With r²SCAN, we obtain for TaScC<sub>2</sub> (R-3m, rhombohedral) a volume per atom of 12 Å3/atom.